Computed values

formula; system; method; remark; result
I substituting for one Co atom at a depth of 3.0 Å in Co/Si-terminated CoSi(100); I displaced from the lattice site after relaxation; RPBE on rescaled rev-vdW-DF2 geometries; "the same calculation in rev-vdW-DF2 missed its lab check on pure metals; the clean slab may be magnetic; metastable, as a structure with a displaced host atom lies over 1 eV lower"; formation energy of substitutional I on the Co site, with μ_I from gas-phase HI − ½ H2 and μ_Co from ferromagnetic bulk Co 7.60 eV
F in place of one Si atom 2.7 Å below the Si-terminated hexagonal MoSi2(10-11) surface; F relaxes off the site; rev-vdW-DF2; this method missed its lab check on pure metals; "E_f(F_Si) vs. HF(g) − 0.5 H2(g) and solid Si 2.73 eV; energy change on moving the impurity to this site from an equivalent site 4.5 Å below the surface -0.48 eV"
substitutional Al atom in the topmost atomic layer of the stepped Ir(211) surface; -; r2SCAN+rVV10 on rescaled rev-vdW-DF2 geometries; the same calculation in rev-vdW-DF2 missed its lab check on pure metals; "substitution energy of Al for Ir relative to bulk Al and bulk Ir -2.36 eV; energy change on moving the impurity to this site from an equivalent site 4.6 Å below the surface -0.92 eV"
As-doped stepped Mo(321) (one dopant atom on the Mo site 0.7 Å below the surface); -; rev-vdW-DF2; this method missed its lab check on pure metals; "ΔE_sub (As from AsH3(g) − 3/2 H2(g), Mo to Mo(s)) -2.38 eV; energy change on moving the impurity to this site from an equivalent site 4.0 Å below the surface -2.02 eV"
Si-terminated C54-TiSi2(111) with one outermost-layer Si atom replaced by P; indices refer to a cell with a < b < c; rev-vdW-DF2; "this method missed its lab check on pure metals; the clean surface is partly reconstructed"; "ΔE_sub (P from PH3(g) − 3/2 H2(g), Si to Si(s)) -0.91 eV; energy change on moving the impurity to this site from an equivalent site 4.4 Å below the surface -0.25 eV"
substitutional Ag at a site 1.5 Å below the W(100) surface; -; rev-vdW-DF2; this method missed its lab check on pure metals; "substitution energy of Ag for W relative to bulk Ag and bulk W 1.85 eV; energy change on moving the impurity to this site from an equivalent site 4.6 Å below the surface -0.69 eV"
F-doped stepped Rh(211) (one dopant atom on the Rh site 0.7 Å below the surface); F displaced from the lattice site after relaxation; RPBE on rescaled rev-vdW-DF2 geometries; "the same calculation in rev-vdW-DF2 missed its lab check on pure metals; metastable, as the impurity lies lower away from the site"; "E_f(F_Rh) vs. HF(g) − 0.5 H2(g) and solid Rh 1.45 eV; energy change on moving the impurity to this site from an equivalent site 4.5 Å below the surface -2.42 eV"
I in place of one Ni atom 2.0 Å below the ferromagnetic Ni(111) surface; -; r2SCAN+rVV10 on rescaled rev-vdW-DF2 geometries; the same calculation in rev-vdW-DF2 missed its lab check on pure metals; "formation energy of substitutional I on the Ni site, with μ_I from gas-phase HI − ½ H2 and μ_Ni from ferromagnetic bulk Ni 2.84 eV; energy change on moving the impurity to this site from an equivalent site 4.0 Å below the surface 0.16 eV"